compound; case; functional; remark; change in adsorption energy from the clean surface (positive if weaker) [eV]
H2O2 adsorbed on Ir(111) precovered with 1.9 (Cp) per nm²; 1.61 nm² cell; r²SCAN+rVV10//rev-vdW-DF2; "the same calculation in rev-vdW-DF2 missed its lab check on clean surfaces; the layer has a lower arrangement that the search missed; the clean surface's cell may differ in width"; -0.02
AlH3(N(CH3)3) adsorbed on Ru(0001) precovered with 3.1 Me-amd per nm²; 1.59 nm² cell, Me-amd: N,N'-dimethylacetamidinate; optB88-vdW//rev-vdW-DF2; "the same calculation in rev-vdW-DF2 missed its lab check on clean surfaces; it may split as it lands; the clean surface's cell may differ in width"; 1.84